Calculated properties

| formula | space group | method | ΔH_f [eV atom⁻¹] |
|---|---|---|---|
| Sr2ZrHfO6 | P4/mbm, tetragonal | MACE-MPA-0+D3(BJ) (machine-learned potential) | -3.56 |
| Hf2PtNiSn2 | R3m, rhombohedral | PBE | -0.79 |